First-principles data

r2SCAN predicts that CaO12Pd2Sr7 (space group R32) has a mean atoms-in-molecules (AIM) charge on Sr of 1.58 e, a mean atoms-in-molecules (AIM) charge on Ca of 1.52 e, a mean atoms-in-molecules (AIM) charge on Pd of 1.33 e and a mean atoms-in-molecules (AIM) charge on O of -1.27 e.